Calculations on trigonal HfCrTiN3 [P3m1] with MACE-MPA-0 (machine-learned potential) (remark: not the ground state) yield an average volume per atom of 9.8 A^3/atom.

Calculations on cubic Zn3O4 [Fd-3m] with PBE+U yield a N(E) within ~0.4 eV of EF of 0.839 states/eV per atom.

With rev-vdW-DF2, we obtain for α-SnO [P4/nmm] (remark: without LO-TO splitting) a top zone-centre optical mode of 444 cm⁻¹.

With PBE+D3(BJ), we obtain for Cs2AuSbCl6 [P4/mmm] (remark: doubtful) a total density of states (TDOS) at EF of 0.185 states/eV per atom.

Calculations on trigonal ordered Ga0.375Al0.625N [P3m1] (P3m1-ordered, unlike-pair fraction 12%) with PET-MAD-S 1.6 (machine-learned potential) yield an average volume per atom of 10.8 A^3/atom.

Calculations on GeSi5N8 [I-4] with HSE06@PBE yield a calculated bandgap energy of 5.06 eV.

Calculations on CrTaTe4 [P2/m] with rev-vdW-DF2 yield a N(E) within ~0.2 eV of EF of 0.408 states/eV per atom, a degree of spin polarisation around EF of -5.94 % and a largest atomic spin magnetic moment of 2.667 μB.

With r2SCAN meta-GGA, we obtain for hcp Co (biaxially strained by +3.6% in the (0001) plane, cell otherwise fixed) (remark: doubtful: the result may have an error that comes from the set-up or the analysis; without LO-TO splitting) a top zone-centre optical mode of 102 cm⁻¹.

Calculations on rhombohedral CoAg2Cu [R3m] (uniaxial [0001] strain of -3%, laterally clamped) with DFT (PBE) yield a N(E) within ~0.2 eV of EF of 0.715 states/eV per atom, an average vF of 4.080 10⁵ m/s, a degree of spin polarisation around EF of -58.88 %, a largest atomic spin magnetic moment of 1.718 μB, a ΔE vs. the undeformed cell of 8.454 meV/atom and a uniaxial stress σ (positive in tension) of -6.229 GPa.

With GFN1-xTB (tight binding), we obtain for GaAl5P3As3 [P3m1] a stiffness matrix element C44 of 28.19 GPa, an isotropic Poisson ratio (VRH) of 0.290, an empirical-model Hv of 4.979 GPa, an isotropic aggregate VP of 5.783 km/s, an isotropic aggregate VS of 3.147 km/s and a Debye temperature from elastic wave velocities of 374.7 K.

With PBE+D3(BJ), we obtain for trigonal MoReS3Se [P3m1] an average volume per atom of 17.5 A^3/atom.

With r2SCAN meta-GGA, we obtain for orthorhombic Pd3NiSi8 [Pmmm] (lattice fixed to that of Co3NiSi8) (remark: doubtful: the average over energy may be far from the value at the Fermi level itself, and can even change the other way) a N(E) within ~0.4 eV of EF of 0.235 states/eV per atom.